HSE06 gives YHOSe in No. 11 a formation energy from the elements of -2.14 eV/atom.

HSE12s gives ScCr2Te4(0 0 1) surface in No. 12 (film 12.2 angstroms in thickness) a work function φ of 5.12 eV.